{"formula": "hcp Ti(0001)/fcc Ir(111) interface", "case": "from bottom to top, interface supercell of 13:16 surface cells, strain no more than 1.4%, close-packed rows 14° off those of the crystal before", "xc": "RPBE", "remark": "the same calculation in r2SCAN missed its lab check; an idealized interface", "work of adhesion (between the lower Ti and the upper Ir) [J/m²]": 4.86}
{"formula": "fcc Cu(111)/NaCl-type TiN(001) (2 atomic layers)/fcc Cu(111) stack", "case": "bottom-up layer order, 5:3:5 surface meshes in the common cell, largest strain 2.3%, in-plane misorientation of close-packed rows 14° between layers 1 and 2 and 14° between layers 2 and 3, crystal axes of the two leads aligned", "xc": "RPBE", "remark": "the same calculation in r2SCAN missed its lab check; an idealized interface", "work of adhesion (between the TiN and the upper Cu) [J/m²]": 0.89}
{"formula": "Ru(0001) under a methylated silica monolayer that faces it with 4 methyl groups per Si8O12 cell", "case": "model of a low-dielectric-constant material", "xc": "r2SCAN+rVV10", "remark": "not checked against measurements; an idealized interface", "work of adhesion [J/m²]": 0.221}
{"formula": "coincidence interface of Mo(110) with Ta-terminated WC-type TaN(0001)", "case": "coincidence-site match of 15:14 surface cells, θ = 0.4°, TaN strain 1.4%, -0.7%", "xc": "r2SCAN meta-GGA", "remark": "this method missed its lab check; an idealized interface", "work of adhesion [J/m²]": 5.80}